Computed values

Task: estimate the r²SCAN result for intermetallic Y₂Ni₂Cu (Immm, orthorhombic).
Answer: Re(ε) at 633 nm -0.29 and imaginary part of the relative permittivity at 633 nm 21

Q: What does r²SCAN give for Ba2Sn3 (Cmce)?
A: The Re(ε) at 633 nm is 0.47 and the imaginary part of the relative permittivity at 633 nm is 18.

Task: estimate the r²SCAN result for IrPdAs (iridium palladium arsenide) (P4/nmm, tetragonal).
Answer: Re(ε) at 633 nm 3.3 and imaginary part of the relative permittivity at 633 nm 33

Task: estimate the r²SCAN result for intermetallic SrZn₂Ga₅ (Immm, orthorhombic).
Answer: Re(ε) at 633 nm -21 and imaginary part of the relative permittivity at 633 nm 40

Task: estimate the r²SCAN result for SrCaRh2Si2 (P4mm).
Answer: Re(ε) at 633 nm -1.7 and imaginary part of the relative permittivity at 633 nm 13

Task: estimate the r²SCAN result for intermetallic V₂MnRu₅ (I4/mmm, tetragonal).
Answer: Re(ε) at 633 nm -8.9 and imaginary part of the relative permittivity at 633 nm 40

Q: What does r²SCAN give for intermetallic ZrPd₄Au₃ (I4/mmm, tetragonal)?
A: The Re(ε) at 633 nm is 4.4 and the imaginary part of the relative permittivity at 633 nm is 32.

Q: What does r²SCAN give for intermetallic Pd₄Pt (R-3m, rhombohedral)?
A: The Re(ε) at 633 nm is -19 and the imaginary part of the relative permittivity at 633 nm is 19.

Q: What does r²SCAN give for MnNp₂N₃ (manganese neptunium nitride) (Immm, orthorhombic)?
A: The Re(ε) at 633 nm is 5.1 and the imaginary part of the relative permittivity at 633 nm is 10.

Task: estimate the r²SCAN result for CaRh₃SnGe (calcium rhodium tin germanide) (P-6m2, hexagonal).
Answer: Re(ε) at 633 nm -9.2 and imaginary part of the relative permittivity at 633 nm 17

Task: estimate the r²SCAN result for intermetallic TiPdAuIn (F-43m, cubic).
Answer: Re(ε) at 633 nm 7.8 and imaginary part of the relative permittivity at 633 nm 12

Task: estimate the r²SCAN result for RuIrZnGe (ruthenium iridium zinc germanide) (F-43m, cubic).
Answer: Re(ε) at 633 nm 6.9 and imaginary part of the relative permittivity at 633 nm 13

Task: estimate the r²SCAN result for intermetallic Pd₂AgSn (Fm-3m, cubic).
Answer: Re(ε) at 633 nm -5.0 and imaginary part of the relative permittivity at 633 nm 4.9

Q: What does r²SCAN give for intermetallic CaMg₁₂Zn₅ (Immm, orthorhombic)?
A: The Re(ε) at 633 nm is -26 and the imaginary part of the relative permittivity at 633 nm is 17.

Q: What does r²SCAN give for intermetallic V₂RhIr₅ (Amm2, orthorhombic)?
A: The Re(ε) at 633 nm is 15 and the imaginary part of the relative permittivity at 633 nm is 55.

Q: What does r²SCAN give for intermetallic SrNi₂Cu₃ (Cmcm, orthorhombic)?
A: The Re(ε) at 633 nm is -3.2 and the imaginary part of the relative permittivity at 633 nm is 16.

Task: estimate the r2SCAN+rVV10 result for K₂RhBr₂Cl₄ (I4/mmm, tetragonal).
Answer: Re(ε) at 633 nm 4.7 and imaginary part of the relative permittivity at 633 nm 0.28

Q: What does r²SCAN give for intermetallic Au₂Pb (Fd-3m, cubic)?
A: The Re(ε) at 633 nm is -4.4 and the imaginary part of the relative permittivity at 633 nm is 19.

Task: estimate the r²SCAN result for ordered Ta₀.₅Nb₀.₅Mo (F-43m, cubic).
Answer: Re(ε) at 633 nm -2.6 and imaginary part of the relative permittivity at 633 nm 27

Q: What does r²SCAN give for intermetallic ZrNi₂Au (I-4m2, tetragonal)?
A: The Re(ε) at 633 nm is 17 and the imaginary part of the relative permittivity at 633 nm is 28.

Task: estimate the r²SCAN result for TaMo3 (P4/nmm).
Answer: Re(ε) at 633 nm -1.2 and imaginary part of the relative permittivity at 633 nm 29

Task: estimate the r²SCAN result for D024 TiPt3 (P63/mmc).
Answer: Re(ε) at 633 nm 20 and imaginary part of the relative permittivity at 633 nm 40

Task: estimate the r²SCAN result for intermetallic Y₅In₂Ga (Pbam, orthorhombic).
Answer: Re(ε) at 633 nm -3.9 and imaginary part of the relative permittivity at 633 nm 16

Q: What does r²SCAN give for YRuRhB₂ (yttrium ruthenium rhodium boride) (I-4m2, tetragonal)?
A: The Re(ε) at 633 nm is 4.3 and the imaginary part of the relative permittivity at 633 nm is 13.

Q: What does r²SCAN give for intermetallic Pd₅Pt₆Cu (Immm, orthorhombic)?
A: The Re(ε) at 633 nm is -22 and the imaginary part of the relative permittivity at 633 nm is 21.

Q: What does r²SCAN give for MnCrN₂ (manganese chromium nitride) (P6₃/mmc, hexagonal)?
A: The Re(ε) at 633 nm is 6.3 and the imaginary part of the relative permittivity at 633 nm is 15.

Q: What does r²SCAN give for Mg5PdAg2 (Pbam)?
A: The Re(ε) at 633 nm is -21 and the imaginary part of the relative permittivity at 633 nm is 12.

Q: What does r²SCAN give for intermetallic Ti₂Al (P6₃/mmc, hexagonal)?
A: The Re(ε) at 633 nm is 4.7 and the imaginary part of the relative permittivity at 633 nm is 24.

Task: estimate the r²SCAN result for Sr2Pt4BiAs3 (P-4m2).
Answer: Re(ε) at 633 nm -2.7 and imaginary part of the relative permittivity at 633 nm 12

Task: estimate the r²SCAN result for Ca2Ni2RhGe2 (Pmma).
Answer: Re(ε) at 633 nm -4.3 and imaginary part of the relative permittivity at 633 nm 16

Q: What does r²SCAN give for MgCoGa (Imma)?
A: The Re(ε) at 633 nm is -5.2 and the imaginary part of the relative permittivity at 633 nm is 21.

Q: What does r²SCAN give for intermetallic V₂MoAl (P4/mmm, tetragonal)?
A: The Re(ε) at 633 nm is -0.90 and the imaginary part of the relative permittivity at 633 nm is 38.